{"formula": "Mo(NH3)F6* → MoF6* + NH3* on the Mo/N-terminated β-Mo2N(001) surface", "xc": "harmonic transition-state theory on RPBE//rev-vdW-DF2", "log10 of the forward rate constant in s⁻¹ (200 °C)": 5.8, "log10 of the forward rate constant in s⁻¹ (300 °C)": 7.4, "log10 of the forward rate constant in s⁻¹ (400 °C)": 8.4}
{"formula": "β-Ga2O3", "sg": "C2/m", "case": "C(O)-V(O) complex, in its lowest form at each charge", "xc": "HSE06 hybrid DFT", "remark": "not checked against measurements", "relaxation volume (charge -2, Fermi level at the valence band top) [Å³]": 9.1, "relaxation volume (charge -2, Fermi level at the conduction band bottom) [Å³]": -5.7, "slope of the formation energy with tensile biaxial strain in the (001) plane (charge -2, Fermi level at the valence band top) [meV/%]": -112, "slope of the formation energy with tensile strain under uniaxial stress along [100] (charge -2, Fermi level at the valence band top) [meV/%]": -104}
{"formula": "surface-bound Si2Cl6 on silicon-terminated TaSi2(10-12)", "xc": "r2SCAN+rVV10//rev-vdW-DF2", "remark": "the same calculation in rev-vdW-DF2 missed its lab check", "adsorption energy (negative if bound) [eV]": -0.54, "formation energy (against HCl(g), SiH4(g) and H2(g)) [eV]": -5.46}
{"formula": "the gas-phase reaction Sn(hmds)2 + NH3 → Sn(NH2)(hmds) + SiMe3(NHSiMe3)", "case": "hmds: bis(trimethylsilyl)amido", "xc": "ωB97M(2)//PBE0-D3(BJ)", "remark": "not checked against measurements", "reaction enthalpy at 298 K [kJ/mol]": 3.4}